Calculated properties

formula	case	functional	remark	result
amorphous Ga-Zn oxide (Ga:Zn = 2:1)	O atom (bonded to 2 Ga and 1 Zn; to 2 Ga and 2 Zn without the defect; 3.72 Å from the defect) at an O vacancy (charge +2; the missing O was bonded to 2 Ga and 1 Zn; nearest metals Zn at 2.4 Å, Ga at 2.5 Å, Ga at 2.8 Å, Ga at 2.9 Å and Zn at 3.3 Å)	LAK on r2SCAN geometries	such values missed their lab check; a learned potential made the glass; the sign means little, as η is near 1	quadrupole coupling C_Q of ¹⁷O -6.09 MHz
amorphous 2:1:2 indium-gallium-zinc oxide	O atom (bonded to 3 In; to 3 In and 1 Zn without the defect; 3.31 Å from the defect) at interstitial H (charge -1; as H on metal; nearest metals Zn at 1.6 Å, In at 2.1 Å, In at 2.6 Å, In at 3.0 Å and In at 3.4 Å)	DFT-r2SCAN	such values missed their lab check; a learned potential made the glass; usually not the lowest form at this charge	quadrupole coupling C_Q of ¹⁷O 5.13 MHz; field-gradient asymmetry η 0.32
amorphous 2:3:1 indium-gallium-zinc oxide	O atom (bonded to 2 In, 1 Ga and 1 Zn at 1.84 to 2.25 Å), undefected host, quenched structure no. 4	HSE06 on r2SCAN geometries	such values missed their lab check; a learned potential made the glass	quadrupole coupling C_Q of ¹⁷O 2.10 MHz
amorphous 10:1:1 indium-gallium-zinc oxide	O atom (bonded to 4 In at 2.07 to 2.24 Å), undefected host, quenched structure no. 7	DFT-r2SCAN	such values missed their lab check; a learned potential made the glass	quadrupole coupling C_Q of ¹⁷O 2.20 MHz; field-gradient asymmetry η 0.63
indium gallium oxide (amorphous, 1 In per 5 Ga)	O atom (bonded to 1 In and 2 Ga; 3.48 Å from the defect) at interstitial H (charge +1; as a hydroxyl; nearest metals Ga at 2.5 Å, Ga at 2.6 Å, In at 2.8 Å, Ga at 2.8 Å and In at 2.9 Å)	DFT-r2SCAN	such values missed their lab check; a learned potential made the glass	quadrupole coupling C_Q of ¹⁷O 4.85 MHz; field-gradient asymmetry η 0.81
amorphous 4:1:1 indium-gallium-zinc oxide	O atom (bonded to 2 In and 1 Ga; to 1 In and 2 Ga without the defect; 3.31 Å from the defect) at interstitial H (charge -1; as a hydroxyl; nearest metals Ga at 2.5 Å, Ga at 2.5 Å, In at 2.6 Å, In at 2.7 Å and In at 2.8 Å)	HSE06 on r2SCAN geometries	such values missed their lab check; a learned potential made the glass; the structure isn't a minimum in HSE06; metals trap two of the electrons, and in HSE06 such forms are almost never as stable as charge +1	quadrupole coupling C_Q of ¹⁷O 4.23 MHz
indium gallium oxide (amorphous, 1 In per 1 Ga)	O atom (bonded to 2 In and 1 Ga at 1.82 to 2.23 Å), undefected host, quenched structure no. 7	DFT-r2SCAN	such values missed their lab check; a learned potential made the glass; the sign means little, as η is near 1	quadrupole coupling C_Q of ¹⁷O -5.23 MHz; field-gradient asymmetry η 0.94
amorphous Ga-Zn oxide (Ga:Zn = 1:2)	O atom (bonded to 4 Zn; 3.99 Å from the defect) at interstitial H (charge -1; as H on metal; nearest metals Zn at 1.6 Å, Zn at 1.7 Å, Ga at 2.5 Å, Zn at 2.9 Å and Zn at 2.9 Å)	LAK on r2SCAN geometries	such values missed their lab check; a learned potential made the glass; usually not the lowest form at this charge; includes a lasting rearrangement of the glass	quadrupole coupling C_Q of ¹⁷O 2.41 MHz
amorphous 1:3:6 indium-gallium-zinc oxide	O atom (bonded to 1 Ga and 3 Zn at 1.92 to 2.09 Å), undefected host, quenched structure no. 7	HSE06 on r2SCAN geometries	such values missed their lab check; a learned potential made the glass	quadrupole coupling C_Q of ¹⁷O 2.46 MHz
gallium zinc oxide (amorphous, 1 Ga per 1 Zn)	O atom (bonded to 1 Ga and 3 Zn at 1.88 to 2.22 Å), undefected host, quenched structure no. 5	HSE06 on r2SCAN geometries	such values missed their lab check; a learned potential made the glass; the sign means little, as η is near 1	quadrupole coupling C_Q of ¹⁷O -3.64 MHz
amorphous 3:2:1 indium-gallium-zinc oxide	O atom (bonded to 2 In and 1 Ga at 1.89 to 2.16 Å), undefected host, quenched structure no. 8	DFT-r2SCAN	such values missed their lab check; a learned potential made the glass	quadrupole coupling C_Q of ¹⁷O 3.83 MHz; field-gradient asymmetry η 0.27
amorphous In-Ga-Zn oxide (In:Ga:Zn = 2:1:3)	O atom (bonded to 4 In; 3.93 Å from the defect) at interstitial H (charge -1; as a hydroxyl; nearest metals Zn at 2.3 Å, In at 2.5 Å, Zn at 2.6 Å, In at 2.8 Å and In at 2.8 Å)	DFT-r2SCAN	such values missed their lab check; a learned potential made the glass; it may ionize in a larger cell; metals trap two of the electrons, and in HSE06 such forms are almost never as stable as charge +1; the sign means little, as η is near 1	quadrupole coupling C_Q of ¹⁷O 1.78 MHz; field-gradient asymmetry η 1
amorphous 1:4:1 indium-gallium-zinc oxide	O atom (bonded to 1 In, 2 Ga and 1 Zn; 3.28 Å from the defect) at interstitial H (charge +1; as a hydroxyl; nearest metals Ga at 2.4 Å, Zn at 2.5 Å, Ga at 3.1 Å, Ga at 3.2 Å and Ga at 3.3 Å)	DFT-r2SCAN	such values missed their lab check; a learned potential made the glass; includes a lasting rearrangement of the glass; the sign means little, as η is near 1	quadrupole coupling C_Q of ¹⁷O -1.59 MHz; field-gradient asymmetry η 0.98
amorphous-phase InGaZnO₄	O atom (bonded to 1 In, 1 Ga and 2 Zn; 2.78 Å from the defect) at an O vacancy with one H 2.7 Å away (charge -1; as H on metal; the missing O was bonded to 1 In and 3 Zn; the metals nearest to the vacant site are In at 1.4 Å, Zn at 2.2 Å, Zn at 2.4 Å, Zn at 3.0 Å and In at 3.2 Å)	DFT-r2SCAN	such values missed their lab check; a learned potential made the glass; metals trap two of the electrons, and in HSE06 such forms are almost never as stable as charge +1; includes a lasting rearrangement of the glass	quadrupole coupling C_Q of ¹⁷O 3.69 MHz; field-gradient asymmetry η 0.60
indium zinc oxide (amorphous, 1 In per 1 Zn)	O atom (bonded to 2 In and 1 Zn; 1.58 Å from the defect) at interstitial H (charge -1; as a hydroxyl; nearest metals In at 2.5 Å, In at 2.5 Å, In at 2.7 Å, Zn at 2.8 Å and In at 2.9 Å)	HSE06 on r2SCAN geometries	such values missed their lab check; a learned potential made the glass; it may ionize in a larger cell; metals trap two of the electrons, and in HSE06 such forms are almost never as stable as charge +1	quadrupole coupling C_Q of ¹⁷O 3.45 MHz
amorphous In-Zn oxide (In:Zn = 2:1)	O atom (bonded to 2 In and 2 Zn; 3.22 Å from the defect) at an O vacancy (charge +2; the missing O was bonded to 2 In and 1 Zn; nearest metals In at 2.1 Å, Zn at 2.4 Å, In at 3.0 Å, Zn at 3.0 Å and In at 3.2 Å)	HSE06 on r2SCAN geometries	such values missed their lab check; a learned potential made the glass; includes a lasting rearrangement of the glass; the sign means little, as η is near 1	quadrupole coupling C_Q of ¹⁷O -1.78 MHz
indium zinc oxide (amorphous, 1 In per 3 Zn)	O atom (bonded to 1 In and 3 Zn at 1.85 to 2.13 Å), undefected host, quenched structure no. 6	HSE06 on r2SCAN geometries	such values missed their lab check; a learned potential made the glass	quadrupole coupling C_Q of ¹⁷O 2.86 MHz
amorphous Ga2O3	O atom (bonded to 3 Ga; to 4 Ga without the defect; 2.51 Å from the defect) at interstitial H (charge -1; as a hydroxyl; nearest metals Ga at 2.4 Å, Ga at 2.5 Å, Ga at 2.7 Å, Ga at 2.9 Å and Ga at 3.2 Å)	LAK on r2SCAN geometries	such values missed their lab check; a learned potential made the glass; metals trap two of the electrons; includes a lasting rearrangement of the glass	quadrupole coupling C_Q of ¹⁷O 5.28 MHz
indium zinc oxide (amorphous, 1 In per 2 Zn)	O atom (bonded to 1 In and 3 Zn; 3.91 Å from the defect) at interstitial H (charge -1; as a hydroxyl; nearest metals Zn at 2.3 Å, In at 2.4 Å, Zn at 2.5 Å, Zn at 2.6 Å and In at 3.1 Å)	DFT-r2SCAN	such values missed their lab check; a learned potential made the glass; it may ionize in a larger cell; metals trap two of the electrons, and in HSE06 such forms are almost never as stable as charge +1; includes a lasting rearrangement of the glass; the sign means little, as η is near 1	quadrupole coupling C_Q of ¹⁷O 2.44 MHz; field-gradient asymmetry η 0.92
indium zinc oxide (amorphous, 1 In per 5 Zn)	O atom (bonded to 4 Zn at 1.88 to 2.03 Å), undefected host, quenched structure no. 4	HSE06 on r2SCAN geometries	such values missed their lab check; a learned potential made the glass	quadrupole coupling C_Q of ¹⁷O -1.58 MHz
amorphous 5:1:6 indium-gallium-zinc oxide	O atom (bonded to 1 In and 3 Zn; 3.01 Å from the defect) at an O vacancy holding one H (charge -1; as H on metal; the missing O was bonded to 2 In and 1 Ga; nearest metals Ga at 1.6 Å, In at 1.7 Å, In at 2.4 Å, Zn at 3.3 Å and Zn at 3.7 Å)	LAK on r2SCAN geometries	such values missed their lab check; a learned potential made the glass; it may ionize in a larger cell; metals trap two of the electrons, and in HSE06 such forms are almost never as stable as charge +1	quadrupole coupling C_Q of ¹⁷O 2.68 MHz
amorphous 2:1:1 indium-gallium-zinc oxide	O atom (bonded to 2 In, 1 Ga and 1 Zn; 2.78 Å from the defect) at an O vacancy holding one H (charge -1; as H on metal; the missing O was bonded to 1 Ga and 2 Zn; nearest metals Zn at 1.6 Å, Ga at 1.6 Å, Zn at 2.6 Å, Zn at 2.7 Å and Zn at 3.4 Å)	DFT-r2SCAN	such values missed their lab check; a learned potential made the glass; it may ionize in a larger cell; metals trap two of the electrons, and in HSE06 such forms are almost never as stable as charge +1; the sign means little, as η is near 1	quadrupole coupling C_Q of ¹⁷O -3.66 MHz; field-gradient asymmetry η 0.92
indium gallium oxide (amorphous, 1 In per 2 Ga)	O atom (bonded to 1 In and 2 Ga; 3.24 Å from the defect) at an O vacancy (charge 0; the missing O was bonded to 1 In and 2 Ga; nearest metals In at 1.7 Å, Ga at 1.8 Å, Ga at 2.8 Å, Ga at 3.1 Å and In at 3.3 Å)	LAK on r2SCAN geometries	such values missed their lab check; a learned potential made the glass; includes a lasting rearrangement of the glass	quadrupole coupling C_Q of ¹⁷O 4.85 MHz
amorphous In-Zn oxide (In:Zn = 5:1)	O atom (bonded to 3 In; 3.26 Å from the defect) at an O vacancy holding one H (charge +1; as H on metal; the missing O was bonded to 3 In; nearest metals In at 2.1 Å, In at 2.3 Å, In at 2.4 Å, Zn at 3.1 Å and In at 3.8 Å)	LAK on r2SCAN geometries	such values missed their lab check; a learned potential made the glass	quadrupole coupling C_Q of ¹⁷O -4.65 MHz
amorphous 3:1:2 indium-gallium-zinc oxide	O atom (bonded to 1 In and 3 Zn; 3.94 Å from the defect) at an O vacancy holding two H (charge +2; as one H on metal and a hydroxyl; the missing O was bonded to 4 In; nearest metals In at 2.1 Å, In at 2.3 Å, In at 2.3 Å, In at 2.6 Å and Ga at 3.5 Å)	HSE06 on r2SCAN geometries	such values missed their lab check; a learned potential made the glass	quadrupole coupling C_Q of ¹⁷O 1.03 MHz
amorphous 1:1:2 indium-gallium-zinc oxide	O atom (bonded to 4 In; 3.40 Å from the defect) at interstitial H (charge -1; as a hydroxyl; nearest metals Zn at 2.5 Å, Zn at 2.6 Å, Ga at 2.7 Å, In at 2.9 Å and Zn at 3.0 Å)	DFT-r2SCAN	such values missed their lab check; a learned potential made the glass; metals trap two of the electrons, and in HSE06 such forms are almost never as stable as charge +1; includes a lasting rearrangement of the glass	quadrupole coupling C_Q of ¹⁷O -2.47 MHz; field-gradient asymmetry η 0.23
indium gallium oxide (amorphous, 3 In per 1 Ga)	O atom (bonded to 2 In and 1 Ga; 2.53 Å from the defect) at interstitial H (charge -1; as H on metal; nearest metals Ga at 1.7 Å, In at 2.0 Å, Ga at 2.6 Å, In at 3.6 Å and Ga at 3.7 Å)	LAK on r2SCAN geometries	such values missed their lab check; a learned potential made the glass; usually not the lowest form at this charge	quadrupole coupling C_Q of ¹⁷O 5.38 MHz
amorphous In-Ga oxide (In:Ga = 2:1)	O atom (bonded to 2 In and 2 Ga; 2.64 Å from the defect) at an O vacancy (charge +2; the missing O was bonded to 3 Ga; nearest metals Ga at 2.2 Å, Ga at 2.5 Å, Ga at 2.6 Å, Ga at 2.8 Å and Ga at 3.1 Å)	HSE06 on r2SCAN geometries	such values missed their lab check; a learned potential made the glass; the structure isn't a minimum in HSE06	quadrupole coupling C_Q of ¹⁷O 2.90 MHz
amorphous 1:2:1 indium-gallium-zinc oxide	O atom (bonded to 2 In and 2 Ga; to 1 In and 2 Ga without the defect; 3.38 Å from the defect) at an O vacancy (charge +2; the missing O was bonded to 1 In, 1 Ga and 1 Zn; nearest metals Ga at 1.9 Å, Zn at 2.1 Å, In at 3.0 Å, In at 3.1 Å and In at 3.4 Å)	HSE06 on r2SCAN geometries	such values missed their lab check; a learned potential made the glass; the structure isn't a minimum in HSE06; includes a lasting rearrangement of the glass	quadrupole coupling C_Q of ¹⁷O 3.22 MHz
amorphous 1:1:4 indium-gallium-zinc oxide	O atom (bonded to 2 In and 2 Zn at 1.91 to 2.18 Å), undefected host, quenched structure no. 5	HSE06 on r2SCAN geometries	such values missed their lab check; a learned potential made the glass; the sign means little, as η is near 1	quadrupole coupling C_Q of ¹⁷O 2.32 MHz